First-principles data

- wurtzite ZnO, Cu_{Zn}-Sn_{Zn} pair, charge +2, spin 1/2, about C1 symmetry, nucleus: O with 1 Cu at 1.91 Å and 3 Zn at 1.97 to 2.00 Å, 1.91 Å from the atom with the most spin: r2SCAN on HSE06 geometries (remark: in a test radical the isotropic part was over 25% off the all-electron value) a_iso(¹⁷O) -40.9 MHz, ¹⁷O dipolar hyperfine coupling T (A∥ = a_iso + 2T) -20.1 MHz
- Σ5 (670)/(9-20)[001] asymmetric tilt grain boundary in fcc Rh: r2SCAN + Landauer transport (remark: this method missed its lab check; may not be converged) specific resistance (resistance × area) 0.446 fΩ m², mean reflection coefficient for electrons arriving from the (670) grain 50.6 %, mean reflection coefficient for electrons arriving from the (9-20) grain 51.6 %, Landauer conductance per unit cross-sectional area 1.145 ×10¹⁵ S/m²
- polar orthorhombic (Pca21) Hf0.5Zr0.5O2 with Zn on 3.12% of the cation sites and compensating vacancies on 1.56% of the O sites, film orientation (001), biaxial strain +2%, one Zr16Hf15ZnO63 SQS, switching path: uniform, via Pbcm, oxygen through the cation planes: PBEsol (remark: not checked against measurements) polarization reversal barrier 150.2 meV per formula unit, end-point energy difference of the switching path (final minus initial) at fixed dopant arrangement 0.5 meV per formula unit, P_s = ΔP/2 along the c axis 69.2 μC/cm2
- cubic nickel silicide (Ni3Si) (No. 221), Ti hopping between interstitial positions: RPBE on r2SCAN geometries (remark: not checked against measurements) 3D migration barrier 1.34 eV, formation energy of the highest transition state for Ti migration, referenced to bulk Ti 3.97 eV, true interstitial energy above the ground-state configuration on a host lattice site 1.27 eV, diffusion barrier between interstitial sites, excluding paths that rest on a host atom's site 1.68 eV
- Si(100)-(2×1):H with one H per dimer atom, etch step F2(g) → F (on a further Si and a further Si) + F (on the site's neighbour Si), with the surface's Si-Si parted (the first reaction of F2 near the Si-Si dimer bond of (*Si)2(*SiH)SiH; biaxially strained by -2%), in-plane cell area of 1.14 nm²: HSE06-D3(BJ)//r2SCAN+rVV10 (remark: not checked against measurements) E_rxn (product minus isolated reactants) -5.65 eV
- wurtzite GaN, Li_{Ga}-Mn_{Ga} pair, charge +1, spin 1/2, about Cs symmetry, nucleus: Mn with 4 N at 1.72 to 1.83 Å, part of the defect and with the most spin: DD-PBE0 on HSE06 geometries (remark: not checked against measurements; the ground state is unsure; may not be the lowest state of this charge; may be spin-contaminated) nuclear quadrupole coupling constant of ⁵⁵Mn 13.9 MHz
- As_Se defect in a free-standing 1T-HfSe2 monolayer: r2SCAN+rVV10 (remark: depends on the cell's size; the carrier is lower when delocalised; such values missed their lab check) double donor level (2+/+) above E_v -0.45 eV, double donor level (2+/+) below E_c 1.40 eV, (+2/+1) transition level referenced to vacuum -6.35 eV
- cubic niobium carbide (NbC) (No. 225), N hopping between interstitial positions, in 1 bar NH3 + 1 bar H2, dilute limit assumed, compound phases excluded: RPBE + harmonic transition-state theory on rescaled r2SCAN geometries and vibrations (remark: not checked against measurements; the defect's cell may have distorted, which slightly raises its energy; the barrier differs much at the rougher settings that chose the path) log₁₀[Φ/(atoms m⁻¹ s⁻¹)] at 100 °C -51.7, log₁₀[Φ/(atoms m⁻¹ s⁻¹)] at 400 °C -18.0, log₁₀[Φ/(atoms m⁻¹ s⁻¹)] at 800 °C -2.2
- cubic intermetallic ScAl (No. 221), suspended 1.52 nm diameter [100]-oriented nanowire, 32 atoms per unit cell, composition Al16Sc16: PBEsol on rescaled r2SCAN geometries (remark: this method missed its lab check on elements' work functions) work function 3.59 eV
- F-terminated m-HfO2(-111) (18.3 F nm⁻²), ligand transfer F* + Ga(CH3)3 → CH3* + GaF(CH3)2, which hands CH3 to a top Hf atom (originally bonded to 5 F and 3 O), cell area 1.31 nm²: r2SCAN+rVV10 (remark: this method missed its lab check on barriers; a lower path may exist; a more strongly bound state lies off this path; the starting site has a lower form; the surface is metastable, as it has a lower form) E_a,overall (largest rise from any state to a later one, incl. desorption) 1.58 eV
- Al(CH3CH(CH2)CH3)(CH2CHCH2)* → Al(CH2CHCH2)* + CH3CH(CH2)CH3* on the Al-terminated Ni2Al3(10-11) surface: harmonic transition-state theory on r2SCAN+rVV10//rev-vdW-DF2 (remark: the same calculation in rev-vdW-DF2 missed its lab check on barriers) log10 of the forward rate constant in s⁻¹ at 200 °C 3.4, log10 of the forward rate constant in s⁻¹ at 300 °C 5.0, log10 of the forward rate constant in s⁻¹ at 400 °C 6.1, log10 of the reverse reaction rate per site in s⁻¹ at unit coverages and 300 °C 3.4
- GdScO3 perovskite, (111) film at 0% biaxial strain, space group Pnma, pseudocubic axes a ≤ b ≤ c, single domain at 0 K and fixed strain: LDA (remark: not checked against measurements; functionals give different space groups) out-of-plane dielectric constant between fields of ±1 MV/cm 24.9, induced polarization along the film normal at E = 1 MV/cm 2.12 μC/cm2, energy-storage density W at 1 MV/cm normal to the film 1.06 J/cm³
- gaseous NiH, name: nickel monohydride: B2GP-PLYP-D3(BJ)//ωB97X-D3(BJ) (remark: not checked against measurements; spin-contaminated; this method's vertical and adiabatic electronic energies are in an impossible order, so at least one is poor) electron affinity at the fixed neutral geometry 0.49 eV
- 3C-SiC (F-43m) at a substitutional Be doping level of 7.6×10²⁰/cm³ (1.56% of Si sites), periodic doping, neutral charge state, lattice vectors held at pristine r2SCAN values, 3m symmetry at the dopant, SOC off: LAK on r2SCAN geometries (remark: not checked against measurements; another form is close in energy, and other methods may prefer it) penetration of the Fermi level into the valence band of the impurity-free host with as many holes in a uniform negative background 0.099 eV
- amorphous In-Ga-Zn oxide (In:Ga:Zn = 1:2:1), O atom (bonded to 2 Ga and 1 Zn; 3.35 Å from the defect) at an O vacancy (charge +2; the missing O was bonded to 1 In, 2 Ga and 1 Zn; nearest metals In at 2.2 Å, Ga at 2.3 Å, Ga at 2.3 Å, Zn at 2.4 Å and Ga at 3.2 Å): HSE06 on r2SCAN geometries (remark: such values missed their lab check; a learned potential made the glass; includes a lasting rearrangement of the glass) ¹⁷O quadrupole coupling C_Q (eQV_zz/h) 5.01 MHz
- CH4(ad) → CH3(ad) + H(ad) on Al/Co-terminated CoAl(110) precovered with AlCl at 4.4 × 10¹⁴ cm⁻², A = 0.91 nm²: rev-vdW-DF2 C-H bond length in the transition state (breaking bond) 1.50 angstrom, magnitude of the TS imaginary frequency with the slab atoms held fixed 983 1/cm, net Bader charge on the adsorbate in the activated complex -0.21 e, zero-point energy contribution to the forward activation barrier -0.12 eV
- intralayer interstitial Nb in free-standing monolayer WSe2 (2H phase): HSE06 (remark: the same atoms are lower as another defect; such sites, shapes and spins missed their lab check) overall spin moment when the charge is +1 0.0 μ_B, Nb–W bond length to the nearest neighbor (q = +1) 2.44 angstrom, Bader charge of Nb for the defect in charge state +1 1.28 e, overall spin moment when the charge is 0 1 μ_B, Nb–Se bond length to the nearest neighbor (q = 0) 2.46 angstrom, Bader charge of Nb for the defect in charge state 0 1.30 e
- surface step SiH3Cl* → SiH2Cl* + H* on the Ni termination of δ-Ni2Si(100) (cell axes b < a < c) covered beforehand with 2.9 PF3 per nm², A = 1.05 nm²: rev-vdW-DF2 (remark: this method missed its lab check on clean surfaces' barriers) E_TS − E(gas-phase reactant) -1.61 eV, TS energy shift, covered minus clean surface, gas-referenced 0.19 eV
- rock-salt ZrN (Fm-3m), Cu migration by the vacancy mechanism, path: the lowest for long-range travel, on Zr's site, paired with a vacancy of Zr: RPBE (remark: not checked against measurements) minimum eigenvalue of ΔP_ij = P_ij(saddle) − ⟨P_ij(ground state)⟩, averaged over orientations, P being the elastic dipole tensor (positive for expansion) -4.0 eV, ΔP_2 (ΔP_1 ≤ ΔP_2 ≤ ΔP_3), principal values of the saddle-point elastic dipole minus the orientation-averaged ground-state dipole, positive = expansive 2.6 eV, highest principal value of the activation elastic dipole tensor (saddle point minus orientation-averaged ground state, positive for expansion) 13.2 eV
- amorphous SiO2 surface with an OH density of 4.1 nm⁻², reaction O-H* + O-Co(iPr-amd)* → (O)2Co* + HiPr-amd (later ligand exchange; following O-H* + Co(iPr-amd)2 → O-Co(iPr-amd)* + HiPr-amd; the grafted Co is bonded to one O of the surface; iPr-amd = N,N'-diisopropylacetamidinato), surface supercell of 1.45 nm²: ωB97M-V//r2SCAN+rVV10 (remark: not checked against measurements; its electronic state is in doubt; may be largely strain; one patch of a glass that a learned potential made; the initial surface has a lower form; the reference surface isn't in its lowest form) reaction energy including product desorption 1.21 eV, reaction energy ΔE before by-product desorption, products adsorbed -1.16 eV
- the reaction Pt(CH2CHCH2)2* → Pt(CH2CHCH2)(CH2CHCH)* + H* on Si-terminated PtSi(011) (axes b < a < c) precovered with 5.7 I per nm², 1.58 nm² cell: optB88-vdW//rev-vdW-DF2 (remark: the same calculation in rev-vdW-DF2 missed its lab check on clean surfaces' barriers; only an estimate, as no saddle converged) E_TS − E(gas-phase reactant) 0.41 eV, TS energy shift, covered minus clean surface, gas-referenced 3.31 eV
- bixbyite In2O3, Se_{O} center, total magnetization (μB): 1 for q = +5, 0 for q = +4: r2SCAN (remark: it has rearranged away from the named sites; one charge is never the lowest (negative U); an unsure charge correction; one charge would lose its carrier to a band; from an extrapolated curve; such barriers missed their lab check, and real ones can be far lower) height of the crossing point above the initial-state minimum in the configuration coordinate diagram, electron capture at q = +5 0.59 eV, Marcus-theory energy barrier to electron capture, initial charge +5 0.65 eV
- Ge(111), with one H on each top Ge atom, reaction Ge-H* + ZnEt2 → Ge-ZnEt* + C2H6 (ligand exchange on a hydrogen-ended surface), surface supercell of 1.25 nm²: ωB97M-V//r2SCAN+rVV10 (remark: not checked against measurements) E_ads of the unreacted molecule (negative = bound) -0.45 eV, E(separated products) − E(separated reactants) -1.24 eV, product-complex energy relative to the separated reactants (products adsorbed, not yet desorbed) -1.49 eV, desorption energy of the gas-phase product 0.25 eV
- sinoite (Si2N2O), C_{N}-C_{N} pair, charge 0, spin 1, about C1 symmetry, nucleus: Si with 1 O at 1.63 Å, 2 N at 1.72 to 1.73 Å and 1 C at 1.81 Å, 1.81 Å from the atom with the most spin: PBEsol on HSE06 geometries spin density integrated over the atom's Voronoi cell 0.018 electrons